DFT results

As measured, Cu2ZnSiSe4 (wurtz-stannite, Pmn21) has a band gap of 2.2 eV (indirect, E parallel to c, extrapolated to 0 K). With rSCAN, we obtain for triclinic copper zinc silicon selenide (P1) a calculated band gap of 0.64 eV.
With r²SCAN, we obtain for a neutral Sr-on-Bi antisite (site 2 of 2) in Sr3BiO6 (R-3) (40-atom cell) a mean outward shift of the defect site's first shell of neighbours of 0.306 Å and a largest shift of a host atom of 0.366 Å.
Calculations on Pb8S4Se3Te (P-1) with HSE yield a calculated widest gap near the Fermi level of 0.899 eV and a calculated gap between filled and empty levels of 0.899 eV.
With r²SCAN, we obtain for monoclinic Al₂Cu₄Zr₃ (C2/m) a lattice constant a of 9.879 Å, a lattice constant b of 4.177 Å, a lattice constant c of 7.991 Å, a density of 6.526 g/cm³, a mean distance to the nearest neighbour of 2.540 Å and a β of the conventional cell of 116.1 °.
With vdW-DF2, we obtain for a bismuth-on-tellurium substitution in monoclinic Cs₂PdSeTe (Cm) (sublattice concentration 1/7) a net spin moment of the cell of 1 μB and a largest spin moment on one atom of 0.245 μB.
Calculations on the (010) surface of InPd4Sb3 (Imm2) (11.2 Å film) with PET-MAD-S 1.6 (machine-learned potential) yield a surface energy of 1.01 J/m².
With GGA-PBEsol, we obtain for a germanium-on-silicon substitution (next to 3 Co, 5 Hf and 1 Si) in monoclinic CoHf₃Si₃ (C2/m) (sublattice concentration 1/18) a density of states within about 0.4 eV of the Fermi level of 0.512 states/eV per atom.
Calculations on tetragonal Al₅Co₂Hf (I4/mmm) with PET-OMat-S (machine-learned potential) yield an elastic constant C44 of 95.36 GPa, a Poisson's ratio (Hill average) of 0.202, a longitudinal speed of sound in a polycrystal of 6.364 km/s, a transverse speed of sound in a polycrystal of 3.889 km/s and an elastic Debye temperature of 525.3 K.